| Compound | System | Method | Result |
|---|---|---|---|
| gaseous TeCl(NH2) | name: amidochlorotellurium | ωB97X-D3(BJ) | Hirshfeld atomic charge of Te 0.24 e; Hirshfeld atomic charge of Cl -0.20 e; Hirshfeld fragment charge of the amide (NH2) ligand -0.04 e |
| gaseous Te(NMe2)(OH) | name: (dimethylamido)(hydroxo)tellurium | ωB97X-D3(BJ) | Hirshfeld atomic charge of Te 0.27 e; sum of Hirshfeld atomic charges in the dimethylamido ligand -0.10 e; Hirshfeld partial charge of the OH fragment -0.18 e |
| gaseous TeCl3 | name: tellurium trichloride | ωB97X-D3(BJ) | Hirshfeld atomic charge of Te 0.51 e; minimum Hirshfeld charge on a single Cl atom -0.22 e; Hirshfeld charge of the most positive chlorine atom -0.08 e; unpaired spin population on tellurium from Hirshfeld analysis 0.62; minimum Cl atomic spin population (Hirshfeld) 0.06; highest Hirshfeld atomic spin density on any Cl atom 0.16 |
| gaseous TeO3⁺ | doublet, cation of: tellurium trioxide | ωB97X-D3(BJ) | Hirshfeld atomic charge of Te 1.07 e; minimum Hirshfeld charge on a single O atom -0.03 e; Hirshfeld charge of the most positive oxygen atom -0.02 e; unpaired spin population on tellurium from Hirshfeld analysis 0.03; minimum O atomic spin population (Hirshfeld) -0.90; highest Hirshfeld atomic spin density on any O atom 0.93 |